Relaxed structures from a DFT study of interstitial K near the interface of amorphous SiO2 on amorphous InGaZnO4

They can include metastable forms and reference structures, such as a clean host or a free molecule. Learned potentials proposed many of the starting structures, and made any amorphous part.

A periodic cell (Ga20In20KO150Si35Zn20, charge +1), relaxed in HSE06:
246
Lattice="11 0 0 0 11 0 0 0 26.3236" pbc="T T T"
Si 9.3 10.007 0.01
O 9.814 0.499 0.059
O 7.632 9.944 0.128
O 6.857 1.898 0.426
O 1.521 7.624 0.516
Zn 8.973 2.101 0.577
O 4.731 3.696 0.552
Zn 0.41 5.913 0.664
Ga 6.366 0.183 0.759
O 2.22 2.683 0.833
O 2.246 10.686 0.829
In 5.348 5.766 0.871
O 9.502 6.111 1.021
O 6.605 7.437 1.095
O 9.952 9.078 1.177
In 8.549 7.631 1.91
Ga 0.898 8.712 2.022
O 9.065 3.168 2.169
Zn 2.885 4.016 2.183
In 1.975 1.112 2.287
O 0.985 4.815 2.257
O 6.082 10.775 2.495
O 4.298 5.415 2.666
Zn 4.639 9.412 2.809
Ga 10.656 3.637 2.907
O 2.702 8.502 2.865
O 10.929 7.505 3.134
O 0.761 10.294 3.117
O 5.979 2.842 3.202
O 0.419 2.028 3.315
O 3.538 10.969 3.402
Zn 7.846 2.496 3.473
O 3.102 2.586 3.533
O 8.128 8.559 3.689
Ga 5.536 4.516 3.81
Zn 3.634 7.014 3.772
Zn 7.406 10.314 3.92
O 6.995 5.618 3.954
Zn 0.718 5.933 4.038
In 5.054 1.226 4.085
Ga 2.235 9.897 4.194
O 8.55 0.853 4.266
O 5.117 8.207 4.3
O 10.302 4.521 4.54
In 10.633 0.644 4.679
In 9.905 8.192 4.824
O 2.409 6.131 4.946
Zn 6.807 7.392 4.915
Ga 2.563 2.219 5.268
O 6.135 10.876 5.3
O 1.737 0.572 5.415
In 8.356 4.942 5.442
O 4.743 4.579 5.469
O 7.267 3.15 5.603
O 2.625 9.025 5.728
O 10.572 9.854 5.732
O 8.572 6.959 5.859
O 4.267 1.902 5.96
Zn 5.022 9.312 6.023
O 0.178 7.005 6.098
O 10.109 1.867 6.338
O 1.85 3.586 6.308
Ga 3.144 5 6.316
In 7.94 1.279 6.408
Zn 10.852 3.665 6.388
Ga 1.871 7.551 6.546
Ga 5.613 3.511 6.767
O 6.217 7.951 6.98
O 9.435 4.793 7.312
In 1.991 10.492 7.287
O 8.18 10.501 7.427
O 2.985 6.405 7.462
Ga 10.003 6.629 7.525
O 6.124 1.83 7.643
Zn 10.043 9.835 7.618
O 4.219 10.154 7.606
Ga 4.495 0.97 7.715
O 6.588 4.907 7.67
O 3.983 3.913 7.926
Ga 7.519 8.856 7.906
O 2.721 1.288 8.168
O 1.548 8.624 8.186
O 9.214 8.134 8.266
Zn 10.354 1.664 8.388
Zn 5.681 6.627 8.412
O 8.476 2.232 8.469
Ga 2.376 3.042 8.483
O 0.308 10.991 8.475
Ga 7.938 4.029 8.634
O 0.54 3.267 8.765
O 0.354 6.161 8.789
Ga 6.783 1.488 9.438
In 2.27 6.979 9.419
O 4.33 7.643 9.515
O 6.833 9.136 9.604
O 4.998 0.717 9.706
Ga 10.756 4.691 9.678
In 4.736 9.617 9.765
O 6.601 3.311 9.946
Zn 4.806 4.093 9.863
O 8.924 4.907 9.941
Zn 0.894 9.655 10.02
O 3.097 3.019 10.271
O 6.264 6.126 10.436
O 3.461 5.562 10.582
O 2.828 10.13 10.762
O 7.641 0.72 10.86
In 8.326 9.679 10.923
O 10.273 10.358 10.863
In 3.119 1.126 11.037
O 1.358 7.998 11.105
Ga 7.904 5.843 11.232
O 0.504 4.98 11.342
Ga 4.752 6.731 11.329
O 9.741 2.514 11.448
Zn 2.335 4.285 11.535
O 8.944 7.283 11.681
In 7.715 2.656 11.839
Ga 10.553 0.902 11.867
O 1.252 1.593 12.008
O 4.729 8.489 12.062
O 5.691 2.498 12.357
In 0.102 6.908 12.364
Zn 10.536 3.843 12.631
O 7.567 4.637 12.584
In 2.669 8.909 12.74
O 7.538 9.477 12.824
O 3.58 1.143 13.096
O 4.541 5.712 13.081
O 9.901 0.039 13.427
O 2.163 6.856 13.395
O 2.431 4.169 13.464
Ga 5.728 9.195 13.538
Si 5.097 1.543 13.554
Zn 8.479 7.897 13.552
O 5.899 0.131 13.674
O 10.187 5.503 13.659
O 10.37 8.38 13.707
Zn 7.878 0.19 13.757
O 1.34 10.123 13.757
In 5.938 4.232 13.904
Si 3.092 5.62 13.9
In 1.879 2.07 14.015
O 8.199 2.085 14.003
O 10.828 2.691 14.162
Si 10.81 9.869 14.151
O 6.645 7.784 14.441
O 4.051 9.218 14.507
O 5.112 2.546 14.79
Si 9.431 2.541 14.976
Si 9.714 5.434 15.201
O 9.029 4.012 15.531
O 6.322 5.322 15.529
O 3.388 5.626 15.488
O 8.633 6.636 15.459
Si 6.984 6.738 15.65
O 10.341 10.016 15.712
O 2.067 2.006 15.988
O 0.01 5.606 16.133
Si 4.02 9.684 16.072
O 9.681 1.539 16.215
O 5.345 10.579 16.289
O 2.716 10.513 16.508
O 7.86 10.754 16.454
Si 9.463 10.998 16.637
Si 3.57 5.085 17.004
Si 2.444 0.992 17.145
O 4.409 3.733 17.066
O 6.612 7.388 17.079
O 4.175 8.437 17.067
Si 6.482 0.171 17.24
O 6.291 1.765 17.406
O 2.077 4.847 17.613
Si 0.575 5.434 17.616
Si 4.945 2.511 17.94
Si 5.2 7.488 17.866
O 3.759 1.416 18.01
O 4.384 6.107 17.966
O 1.25 0.894 18.237
O 0.613 6.932 18.232
O 9.873 10.759 18.169
O 10.578 4.525 18.523
O 6.442 10.52 18.724
Si 10.885 0.681 19.028
O 10.085 2.049 19.326
O 5.633 8.088 19.319
O 5.331 3.07 19.42
O 2.576 8.17 19.555
Si 1.209 7.314 19.658
Si 10.333 3.561 19.789
Si 5.805 9.609 19.879
O 4.292 10.021 20.329
O 0.145 8.253 20.443
O 0.19 10.942 20.43
O 1.531 5.98 20.495
O 3.106 3.782 20.612
O 0.625 3.538 20.744
Si 4.708 3.805 20.691
O 9.105 4.064 20.745
O 5.099 5.377 20.797
Si 3.286 8.871 20.832
Si 1.799 4.535 21.139
Si 0.526 9.604 21.231
O 6.664 9.738 21.234
O 4.017 7.721 21.713
O 2.088 9.566 21.688
O 5.162 3.057 22.043
Si 4.95 6.438 21.998
Si 8.863 3.87 22.329
O 6.453 6.897 22.313
O 7.715 2.785 22.608
O 10.7 9.661 22.61
O 1.886 4.793 22.735
O 8.863 7.851 22.768
Si 6.667 10.279 22.769
O 6.039 0.762 22.9
Si 6.211 2.353 23.024
O 10.248 3.474 23.068
O 8.415 5.266 23.07
O 8.255 10.436 23.123
Si 7.764 6.755 23.185
O 4.341 5.664 23.304
Si 9.332 9.274 23.348
O 5.977 9.272 23.798
Si 2.887 5.261 23.899
K 0.708 0.131 24.336
O 5.886 2.836 24.536
Si 10.665 3.621 24.63
O 2.329 6.609 24.624
O 7.503 6.896 24.783
O 0.886 2.584 24.903
O 3.016 3.99 24.911
O 9.695 9.253 24.928
O 2.834 9.294 25.134
O 3.09 1.15 25.175
O 10.928 5.128 25.177
O 9.281 3.274 25.415
Si 2.396 2.628 25.559
In 6.143 8.444 25.621
In 8.703 5.333 25.665
Si 2.726 7.744 25.712
Si 3.292 10.674 25.946
Si 6.051 3.196 26.103
O 4.252 7.352 26.2
O 6.918 4.57 26.317
O 4.867 10.417 26.306

A periodic cell (Ga20In20KO150Si35Zn20, net moment 1 μB), relaxed in HSE06:
246
Lattice="11 0 0 0 11 0 0 0 26.3236" pbc="T T T"
Si 9.288 9.998 0.02
O 9.814 0.488 0.058
O 7.623 9.954 0.117
O 6.867 1.9 0.409
O 4.722 3.668 0.54
O 1.509 7.638 0.495
Zn 8.977 2.097 0.569
Zn 0.42 5.917 0.66
Ga 6.362 0.19 0.761
O 2.198 2.693 0.825
O 2.24 10.708 0.809
In 5.332 5.765 0.875
O 9.518 6.097 1.038
O 6.607 7.429 1.091
O 9.935 9.067 1.183
In 8.543 7.602 1.948
Ga 0.877 8.708 2.026
O 9.066 3.176 2.151
Zn 2.875 4.019 2.185
In 1.971 1.115 2.287
O 0.987 4.824 2.256
O 6.08 10.784 2.495
O 4.282 5.411 2.669
Zn 4.642 9.404 2.798
Ga 10.653 3.645 2.9
O 2.678 8.498 2.86
O 10.913 7.505 3.143
O 0.753 10.301 3.113
O 5.982 2.853 3.201
O 0.415 2.036 3.313
O 3.537 10.963 3.394
Zn 7.846 2.496 3.454
O 3.102 2.583 3.528
O 8.118 8.557 3.721
Ga 5.538 4.528 3.809
Zn 3.628 7.015 3.762
Zn 7.404 10.318 3.919
O 6.996 5.635 3.957
Zn 0.718 5.939 4.036
In 5.051 1.231 4.079
Ga 2.232 9.892 4.185
O 8.55 0.86 4.258
O 5.104 8.215 4.303
O 10.306 4.523 4.54
In 10.629 0.646 4.676
In 9.901 8.199 4.843
Zn 6.799 7.398 4.929
O 2.405 6.144 4.956
Ga 2.557 2.225 5.263
O 6.142 10.892 5.309
O 1.732 0.58 5.412
In 8.361 4.943 5.435
O 4.74 4.584 5.473
O 7.257 3.158 5.622
O 2.616 9.034 5.731
O 10.582 9.861 5.751
O 8.578 6.957 5.9
O 4.258 1.903 5.961
Zn 5.018 9.322 6.014
O 0.176 7.009 6.114
O 10.099 1.867 6.34
O 1.848 3.587 6.317
Ga 3.141 5.003 6.316
In 7.922 1.27 6.395
Zn 10.845 3.664 6.378
Ga 1.873 7.551 6.545
Ga 5.615 3.515 6.766
O 6.206 7.952 6.979
O 9.429 4.785 7.329
In 1.973 10.498 7.278
O 2.985 6.406 7.47
Ga 9.985 6.635 7.528
O 8.169 10.508 7.451
Zn 10.031 9.842 7.628
O 4.216 10.156 7.606
Ga 4.487 0.973 7.706
O 6.115 1.83 7.652
O 6.573 4.908 7.696
O 3.979 3.912 7.932
Ga 7.513 8.851 7.902
O 2.718 1.281 8.188
O 1.559 8.629 8.2
O 9.208 8.142 8.296
Zn 10.348 1.667 8.379
Zn 5.668 6.622 8.403
O 8.469 2.226 8.48
Ga 2.373 3.041 8.482
O 0.303 10.995 8.487
Ga 7.941 4.027 8.629
O 0.539 3.262 8.779
O 0.34 6.171 8.803
Ga 6.786 1.48 9.436
In 2.266 6.972 9.421
O 4.329 7.636 9.524
O 6.82 9.126 9.602
O 4.997 0.715 9.718
Ga 10.753 4.69 9.676
In 4.727 9.616 9.74
Zn 4.808 4.093 9.85
O 6.602 3.303 9.959
O 8.921 4.885 9.961
Zn 0.898 9.645 10.007
O 3.099 3.017 10.277
O 6.266 6.122 10.452
O 3.459 5.561 10.592
O 2.83 10.121 10.772
O 7.642 0.714 10.87
In 8.328 9.669 10.894
O 10.28 10.336 10.876
In 3.13 1.12 11.026
O 1.36 7.993 11.114
Ga 7.904 5.835 11.238
O 0.504 4.972 11.346
Ga 4.753 6.73 11.327
O 9.747 2.498 11.461
Zn 2.336 4.279 11.536
O 8.954 7.269 11.687
In 7.72 2.665 11.823
Ga 10.562 0.886 11.862
O 1.259 1.577 12.014
O 4.726 8.476 12.078
O 5.703 2.497 12.377
In 0.101 6.898 12.361
Zn 10.544 3.83 12.633
O 7.574 4.634 12.6
In 2.668 8.904 12.73
O 7.536 9.47 12.802
O 3.589 1.137 13.097
O 4.542 5.703 13.093
O 9.912 0.033 13.434
O 2.162 6.85 13.404
O 2.431 4.161 13.472
Zn 8.482 7.9 13.54
Ga 5.733 9.19 13.534
Si 5.103 1.536 13.563
O 5.907 0.124 13.683
Zn 7.887 0.195 13.696
O 10.193 5.49 13.663
O 10.372 8.369 13.716
O 1.348 10.108 13.776
In 5.937 4.223 13.903
Si 3.092 5.614 13.903
In 1.886 2.06 14.012
O 8.206 2.079 14.007
O 10.838 2.685 14.173
Si 10.815 9.858 14.157
O 6.663 7.789 14.449
O 4.06 9.216 14.514
O 5.111 2.537 14.802
Si 9.438 2.529 14.979
Si 9.72 5.422 15.203
O 9.04 4 15.544
O 6.322 5.32 15.528
O 3.384 5.627 15.495
O 8.642 6.622 15.472
Si 6.995 6.732 15.65
O 10.342 10.004 15.719
O 2.072 1.995 15.99
O 0.02 5.603 16.131
Si 4.03 9.681 16.074
O 9.686 1.528 16.22
O 5.349 10.583 16.299
O 2.725 10.504 16.519
O 7.867 10.742 16.484
Si 9.469 10.988 16.643
Si 3.573 5.088 17.008
Si 2.454 0.986 17.148
O 4.407 3.734 17.068
O 6.624 7.38 17.082
O 4.188 8.434 17.072
Si 6.487 0.172 17.248
O 6.3 1.769 17.41
O 2.082 4.86 17.627
Si 0.577 5.439 17.616
Si 4.951 2.513 17.938
Si 5.213 7.484 17.867
O 3.769 1.415 18.011
O 4.395 6.105 17.97
O 1.267 0.888 18.247
O 0.6 6.939 18.233
O 9.893 10.748 18.174
O 10.582 4.525 18.517
O 6.439 10.53 18.735
Si 10.898 0.676 19.031
O 10.095 2.046 19.312
O 5.645 8.087 19.319
O 5.336 3.076 19.416
O 2.568 8.17 19.551
Si 1.195 7.324 19.659
Si 10.341 3.557 19.78
Si 5.808 9.607 19.883
O 4.292 10.015 20.326
O 0.14 8.27 20.444
O 0.197 10.952 20.442
O 1.507 5.989 20.497
O 3.112 3.814 20.594
O 0.635 3.535 20.733
Si 4.714 3.813 20.688
O 9.107 4.053 20.726
O 5.128 5.378 20.799
Si 3.286 8.865 20.828
Si 1.797 4.545 21.135
Si 0.53 9.613 21.244
O 6.669 9.733 21.234
O 4.017 7.712 21.7
O 2.094 9.563 21.687
O 5.151 3.048 22.033
Si 4.96 6.439 22
Si 8.859 3.871 22.312
O 6.453 6.916 22.321
O 7.708 2.787 22.587
O 10.712 9.67 22.626
O 1.886 4.797 22.728
O 8.87 7.859 22.754
Si 6.675 10.278 22.769
O 6.042 0.76 22.882
Si 6.208 2.351 23.015
O 8.41 5.273 23.025
O 10.242 3.479 23.052
O 8.264 10.442 23.112
Si 7.775 6.759 23.18
O 4.34 5.662 23.295
Si 9.335 9.276 23.352
O 5.989 9.273 23.798
Si 2.881 5.278 23.896
K 0.683 0.123 24.409
O 5.883 2.831 24.522
Si 10.662 3.63 24.616
O 2.325 6.639 24.593
O 7.526 6.894 24.777
O 0.888 2.595 24.879
O 3.005 4.015 24.913
O 9.686 9.247 24.932
O 2.83 9.314 25.119
O 3.088 1.17 25.158
O 10.926 5.137 25.16
O 9.282 3.273 25.402
Si 2.392 2.643 25.554
In 6.145 8.441 25.628
In 8.701 5.332 25.692
Si 2.719 7.764 25.7
Si 3.293 10.694 25.934
Si 6.046 3.191 26.093
O 4.241 7.363 26.184
O 6.903 4.571 26.294
O 4.866 10.442 26.288

A periodic cell (Ga40In40KO300Si70Zn40, charge +1), relaxed in HSE06:
491
Lattice="11 11 0 -11 11 0 0 0 26.3236" pbc="T T T"
O 7.583 9.96 0.088
Si -1.629 10.075 0.094
O 9.77 11.501 0.054
O -3.316 9.963 0.2
O -1.181 11.547 0.397
O -4.174 12.912 0.425
O 6.766 12.9 0.408
O 1.556 7.532 0.519
O 1.545 18.59 0.506
Zn -2.092 2.092 0.559
Zn 0.435 5.866 0.646
Zn -2.062 13.166 0.593
O -6.28 14.711 0.561
O 4.681 14.764 0.569
Zn 0.433 16.844 0.601
Ga 6.272 11.169 0.701
O 2.184 13.563 0.744
O 2.229 2.62 0.787
O 2.17 10.522 0.814
O -8.738 10.628 0.808
Ga -4.609 11.187 0.769
In -5.603 5.814 0.906
In 5.373 5.773 0.878
O -1.473 6.048 1.045
O -1.475 17.107 0.958
O -4.327 7.455 1.116
O 6.603 7.455 1.088
O -0.965 9.04 1.177
O -1.084 20.081 1.153
In -2.367 7.619 1.908
In -2.441 18.609 1.867
Ga 0.932 8.728 1.951
Zn 2.997 14.912 2.011
Ga 0.942 19.682 1.997
Zn 2.95 3.966 2.108
O -1.928 3.152 2.151
O 1.027 4.765 2.232
In 1.925 12.042 2.208
O -1.924 14.238 2.186
O 1.046 15.776 2.201
In -9.012 12.075 2.259
O -4.912 10.784 2.506
O 6.067 10.773 2.457
O 4.319 5.405 2.666
Zn 4.628 9.394 2.749
O 4.33 16.422 2.67
O 2.72 8.482 2.848
Zn -6.341 9.4 2.793
Ga -0.323 3.61 2.873
O -8.264 8.48 2.857
Ga -0.294 14.628 2.882
O -0.029 7.494 3.114
O -10.218 10.263 3.09
O 0.76 10.274 3.128
O -0.038 18.483 3.101
O -4.996 13.833 3.203
O 5.996 13.843 3.183
O 0.432 1.997 3.284
O 0.453 13.022 3.319
O -7.449 10.95 3.392
O 3.528 10.951 3.353
Zn -3.125 13.503 3.468
Zn 7.855 13.486 3.459
O -7.878 13.559 3.496
O 3.131 13.551 3.454
O 8.15 8.547 3.655
O -2.828 8.56 3.68
Zn 3.655 7.003 3.758
Ga -5.441 15.508 3.8
Ga 5.558 15.514 3.799
Zn 3.673 17.998 3.768
O -3.979 5.614 3.939
Zn -3.562 10.31 3.9
Zn 7.409 10.302 3.862
O -3.982 16.611 3.929
Zn 0.766 5.913 3.974
In 5.044 12.213 4.024
Zn 0.79 16.91 3.954
In -5.925 12.209 4.067
Ga -8.75 9.877 4.179
Ga 2.25 9.876 4.171
O 8.559 11.837 4.236
O -5.85 8.208 4.295
O 5.138 8.209 4.273
O -2.43 11.856 4.256
O -0.665 4.506 4.507
O -0.64 15.529 4.517
In -0.359 0.629 4.651
In -0.346 11.633 4.665
In -1.042 8.183 4.803
In -1.07 19.169 4.785
O 2.428 6.124 4.938
Zn -4.15 7.394 4.888
Zn 6.829 7.391 4.877
O 2.427 17.143 4.946
Ga -8.423 13.203 5.232
Ga 2.57 13.215 5.189
O -4.822 10.878 5.298
O 6.154 10.884 5.26
In -2.603 4.939 5.406
O -9.257 11.56 5.395
O 1.756 11.566 5.399
In -2.593 15.942 5.394
O -6.236 15.569 5.461
O 4.765 15.584 5.458
O -3.7 14.164 5.602
O 7.294 14.155 5.583
O -8.364 9.018 5.72
O 2.64 9.017 5.713
O -0.423 9.852 5.736
O -0.43 20.841 5.698
O -2.392 6.954 5.84
O -2.414 17.956 5.831
O -6.727 12.88 5.935
O 4.271 12.896 5.912
Zn -5.936 9.311 6.01
Zn 5.051 9.314 5.986
O 0.205 7.003 6.098
O 0.19 18.016 6.095
O -0.884 1.859 6.307
O 1.869 3.568 6.282
Ga 3.16 4.985 6.301
O -0.874 12.867 6.322
O 1.875 14.572 6.263
Ga 3.159 15.986 6.3
Zn -0.128 3.654 6.353
In -3.045 12.271 6.386
In 7.94 12.262 6.365
Zn -0.12 14.663 6.359
Ga 1.9 7.538 6.532
Ga 1.89 18.535 6.528
Ga 5.64 14.516 6.743
Ga -5.353 14.521 6.757
O -4.751 7.95 6.974
O 6.233 7.953 6.965
O -1.541 4.785 7.291
In -8.99 10.485 7.269
In 2.004 10.49 7.261
O -1.547 15.794 7.291
O 8.189 10.504 7.417
O 3.009 6.391 7.453
Ga -0.976 6.625 7.51
O -2.805 10.515 7.452
O 2.996 17.388 7.455
Ga -0.978 17.628 7.513
Zn -0.942 9.832 7.616
O -6.753 10.151 7.586
O 4.246 10.155 7.573
O -4.86 12.837 7.623
O 6.136 12.833 7.61
Zn -0.947 20.828 7.582
O -4.396 4.906 7.664
Ga -6.486 11.97 7.688
Ga 4.507 11.973 7.66
O -4.405 15.912 7.681
Ga -3.457 8.857 7.902
Ga 7.534 8.854 7.89
O -7.003 14.898 7.91
O 4 14.899 7.905
O 1.584 8.622 8.179
O -8.258 12.272 8.165
O 2.744 12.273 8.162
O -1.773 19.132 8.25
O 1.581 19.621 8.183
O -1.767 8.127 8.26
Zn -0.636 1.655 8.352
Zn -5.287 6.625 8.403
Zn 5.699 6.63 8.398
O -10.682 10.981 8.446
Zn -0.627 12.661 8.361
O 8.488 13.227 8.444
Ga 2.394 3.027 8.469
O 0.329 10.989 8.464
O -2.505 13.234 8.455
Ga 2.398 14.028 8.461
Ga -3.036 4.025 8.61
Ga -3.036 15.032 8.614
O 0.564 14.267 8.738
O 0.559 3.255 8.75
O 0.375 6.157 8.782
O 0.37 17.165 8.784
In 2.294 6.974 9.408
Ga -4.19 12.489 9.417
Ga 6.801 12.488 9.408
In 2.297 17.973 9.407
O -6.642 7.639 9.504
O 4.354 7.644 9.506
O -4.146 9.128 9.602
O 6.853 9.136 9.592
Ga -0.217 4.682 9.665
In -6.243 9.617 9.739
In 4.754 9.622 9.724
O -5.974 11.716 9.687
O 5.021 11.718 9.679
Ga -0.216 15.687 9.662
Zn -6.172 15.09 9.84
Zn 4.827 15.086 9.836
O -2.05 4.895 9.925
O -4.376 14.309 9.936
O 6.623 14.308 9.928
O -2.049 15.897 9.93
Zn 0.925 9.65 10.003
Zn 0.915 20.645 9.996
O -7.881 14.015 10.258
O 3.118 14.015 10.253
O -4.7 6.132 10.429
O -4.705 17.134 10.432
O 3.492 5.559 10.572
O 3.496 16.558 10.57
O -8.145 10.125 10.748
O 2.857 10.125 10.75
O -3.336 11.721 10.845
O 7.663 11.724 10.832
In -2.651 9.686 10.909
In 8.346 9.694 10.905
O -0.698 10.348 10.855
O 10.302 10.355 10.853
In -7.85 12.121 11.021
In 3.154 12.122 11.014
O 1.389 7.995 11.098
O 1.388 18.994 11.095
Ga -3.062 5.835 11.219
Ga -3.066 16.839 11.221
O 0.53 4.973 11.331
Ga -6.215 6.73 11.318
Ga 4.781 6.732 11.321
O 0.538 15.97 11.325
O -1.229 2.506 11.445
O -1.226 13.503 11.438
Zn 2.365 4.283 11.526
Zn 2.371 15.281 11.526
O -2.019 7.268 11.68
O -2.017 18.271 11.671
In 7.744 13.648 11.819
In -3.253 13.656 11.822
Ga -0.412 0.896 11.861
Ga -0.412 11.892 11.857
O 1.285 1.586 12
O 1.286 12.582 11.998
O -6.246 8.485 12.06
O 4.753 8.484 12.062
O 5.725 13.496 12.347
In 0.133 17.9 12.35
In 0.132 6.904 12.357
O -5.273 13.495 12.358
Zn -0.438 3.841 12.626
O -3.393 4.627 12.573
Zn -0.424 14.829 12.617
O -3.402 15.632 12.574
In -8.302 8.905 12.729
In 2.699 8.909 12.735
O -3.434 9.475 12.812
O 7.574 9.481 12.813
O 4.569 5.709 13.077
O -7.385 12.138 13.082
O 3.617 12.138 13.077
O 4.577 16.706 13.07
O 2.195 6.855 13.39
O -1.066 11.035 13.419
O 9.934 11.035 13.422
O 2.199 17.851 13.384
O 2.461 4.168 13.457
Zn -2.492 7.894 13.541
Ga -5.246 9.194 13.534
Ga 5.761 9.192 13.526
Si 5.131 12.54 13.541
O 2.468 15.165 13.456
Zn -2.486 18.897 13.531
Si -5.872 12.54 13.551
O -0.768 16.488 13.642
O -0.758 5.498 13.666
O -0.6 8.377 13.702
O -9.626 10.118 13.75
O -5.068 11.129 13.674
O 5.936 11.129 13.66
Zn -3.088 11.19 13.74
O -0.594 19.374 13.7
O 1.37 10.117 13.763
Zn 7.914 11.191 13.771
Si 3.122 5.618 13.898
In -5.034 15.228 13.893
In 5.976 15.227 13.893
Si 3.129 16.616 13.892
In 1.916 2.068 14.004
O -2.766 13.082 13.995
In 1.916 13.06 14.004
O 8.238 13.089 14.008
Si -0.156 20.864 14.145
O -0.134 2.687 14.153
Si -0.163 9.865 14.153
O -0.135 13.679 14.152
O -4.33 7.786 14.433
O 6.68 7.773 14.416
O -6.918 9.217 14.51
O 4.09 9.218 14.509
O -5.87 13.547 14.785
O 5.146 13.542 14.777
Si -1.526 2.543 14.976
Si -1.532 13.532 14.968
Si -1.243 5.447 15.205
Si -1.243 16.427 15.184
O -2.341 6.639 15.435
O -2.328 17.628 15.428
O -1.911 4.017 15.54
O -4.643 5.319 15.518
O 3.412 5.626 15.487
O -1.925 15.007 15.521
O -4.641 16.314 15.519
O 3.431 16.631 15.48
Si -3.988 6.739 15.64
Si -3.975 17.73 15.626
O -0.646 10.011 15.71
O -0.623 21.013 15.707
O -8.901 12.996 15.977
O 2.12 13.003 15.974
Si -6.945 9.682 16.076
Si 4.066 9.692 16.073
O 0.051 16.615 16.113
O -1.268 1.539 16.212
O 0.03 5.671 16.155
O -1.286 12.532 16.207
O -5.623 10.581 16.292
O 5.385 10.602 16.273
O 7.9 10.769 16.435
O -8.257 10.503 16.508
O 2.76 10.513 16.512
O -3.11 10.758 16.496
Si 9.505 10.999 16.634
Si -1.503 10.997 16.654
Si 3.586 5.113 17.015
Si 3.611 16.094 17
O -4.351 7.387 17.072
O 6.671 7.392 17.053
O -6.786 8.44 17.077
O 4.241 8.454 17.077
Si -8.534 11.984 17.139
Si 2.487 11.997 17.143
O -6.618 14.733 17.085
O 4.446 14.739 17.057
Si 6.522 11.184 17.229
Si -4.498 11.179 17.258
O -4.7 12.776 17.402
O 6.333 12.778 17.409
O 2.091 4.958 17.643
O 2.115 15.867 17.603
Si 0.612 16.454 17.601
Si 0.569 5.498 17.651
Si -5.755 7.492 17.874
Si 5.27 7.491 17.858
Si -6.05 13.512 17.943
Si 4.983 13.524 17.941
O 4.453 6.112 17.952
O -7.224 12.403 18.011
O 3.803 12.424 18.006
O 4.431 17.108 17.967
O -1.067 10.761 18.178
O 9.905 10.753 18.17
O -9.735 11.9 18.223
O 1.291 11.914 18.227
O 0.656 17.96 18.2
O 0.521 6.974 18.317
O -0.408 4.521 18.505
O -0.386 15.549 18.504
O -4.56 10.54 18.745
O 6.493 10.516 18.702
Si -0.092 0.69 19.029
Si -0.065 11.698 19.04
O -0.916 2.049 19.305
O -5.312 8.089 19.324
O 5.725 8.075 19.308
O -0.886 13.068 19.286
O -5.66 14.054 19.426
O 5.364 14.094 19.417
O 2.559 8.144 19.563
Si 1.214 18.341 19.643
O 2.622 19.135 19.583
Si 1.149 7.368 19.734
Si -0.662 3.561 19.772
Si -0.64 14.575 19.766
Si -5.155 9.607 19.908
Si 5.849 9.605 19.857
O 4.322 9.99 20.253
O -6.671 9.982 20.38
O -10.761 10.983 20.442
O 0.157 19.32 20.384
O 3.105 3.891 20.507
O 0.258 11.005 20.45
O 3.131 14.916 20.516
O 1.44 17.011 20.509
O 1.427 6.013 20.563
O 0.167 8.355 20.552
O 0.636 3.519 20.718
O -1.888 4.075 20.72
O 0.653 14.54 20.72
Si -6.301 14.812 20.676
Si 4.724 14.834 20.681
O -1.884 15.086 20.695
O 5.181 5.355 20.802
Si 3.311 8.865 20.805
Si -7.677 8.827 20.87
O 5.22 16.369 20.859
Si 1.782 4.551 21.115
Si 1.8 15.57 21.113
O -4.277 9.749 21.248
O 6.68 9.777 21.223
Si 0.558 20.629 21.228
Si 0.604 9.715 21.333
O 4.04 7.7 21.673
O -8.887 9.536 21.701
O 2.183 9.612 21.685
O -6.954 7.673 21.758
Si 4.971 6.427 21.985
O -5.957 14.026 22.043
O 5.065 14.018 22.029
Si -5.985 6.415 22.069
Si -2.14 3.946 22.31
O 6.452 6.927 22.325
Si -2.166 14.892 22.274
O -4.505 6.936 22.404
O -3.379 13.874 22.521
O 7.629 13.96 22.612
O -0.273 20.664 22.606
O 1.906 4.711 22.716
O -0.169 9.822 22.725
O 1.921 15.803 22.704
O -2.136 18.879 22.742
O -2.086 8.021 22.837
Si -4.249 10.327 22.775
Si 6.697 10.322 22.756
O -4.957 11.779 22.879
O 6.092 11.81 22.903
O -0.783 3.454 23.047
O -2.456 5.391 23.018
Si -4.841 13.374 22.999
Si 6.163 13.408 23.023
O -0.805 14.446 23.012
O -2.566 16.298 23.033
O 8.292 10.479 23.078
O -2.675 10.574 23.106
Si -3.134 6.865 23.209
Si -3.224 17.779 23.175
O 4.348 5.636 23.275
O 4.382 16.601 23.345
Si -1.661 20.297 23.324
Si -1.558 9.456 23.408
O -4.904 9.318 23.829
O 6.02 9.31 23.786
Si 2.912 5.177 23.874
Si 2.917 16.154 23.91
K -10.302 11.043 24.43
O -5.139 13.847 24.522
O 5.805 13.873 24.534
Si -0.356 3.575 24.609
O 2.327 6.482 24.636
Si -0.396 14.499 24.579
O 2.388 17.482 24.706
O -3.403 6.917 24.817
O 0.772 13.423 24.84
O 2.96 14.811 24.83
O -3.481 17.904 24.774
O 0.867 2.53 24.871
O 3.049 3.883 24.855
O -1.332 20.266 24.911
O -1.289 9.392 24.991
O -8.13 9.23 25.118
O 2.824 9.159 25.077
O 3.019 12.01 25.119
O -7.918 12.076 25.139
O -0.076 5.069 25.178
O -0.086 16.002 25.157
O -1.815 14.22 25.343
O -1.753 3.243 25.387
Si 2.385 2.553 25.511
Si 2.275 13.449 25.451
In 6.111 8.44 25.596
In -4.752 8.467 25.64
In -2.288 16.303 25.614
In -2.288 5.307 25.676
Si 2.728 7.647 25.686
Si 2.776 18.687 25.724
Si -7.682 10.616 25.928
Si 3.172 10.554 25.876
Si -4.969 14.205 26.09
Si 5.983 14.219 26.101
O 4.271 7.281 26.157
O -6.69 7.362 26.221
O -4.105 4.567 26.311
Si 9.251 10.01 26.319
O 4.776 10.344 26.301
O -6.108 10.4 26.315
O -4.089 15.573 26.299
